First-principles data

Compound, Space group, System, Functional, Remark, Result
ilmenite-type NaMnCl3(10-11) slab, -, 21.6 Å slab, HSE12s, -, ionization potential 7.4 eV
orthorhombic Rb2GeClI2Br, "Immm, No. 71", -, hybrid DFT (HSE06), -, CBM effective mass 0.20 m_0
TaRu5Si4, -, "film with its surfaces parallel to the (101) planes, around 9 Å in thickness, indices relative to the ordered structure's axes, outermost Ru exchanged for Ir", MS1, -, DOS near EF (about ±0.2 eV) 0.340 states/eV per atom
monoclinic Hf2CoAu, "P2_1/m, No. 11", -, DFT (LDA), -, DOS near EF (about ±0.2 eV) 0.584 states/eV per atom
YRhAl4Ge2, R-3m, "(11-20) surface, 10.2 Å film", DFT (PBEsol), -, vacuum work function 4.2 eV
HfTaW2Si2, Fmm2, "(110) surface, 8.7 Å film", HISS, doubtful: it includes the strain energy of another functional's geometry, E_surf 2.6 J/m^2
cubic Nb8Ta3AlMo4, "Pm-3m, No. 221", -, PET-OMat-S (machine-learned potential), -, B0 187 GPa
triclinic BaGe7As10P2, "P-1, No. 2", -, DFT (r2SCAN), -, "reciprocal of the direction-averaged inverse hole effective mass 0.411 m_0; energy of mixing ΔE_mix (reference states: BaGe7P12 and BaGe7As12, both in space group R-3) 5.885 meV atom⁻¹"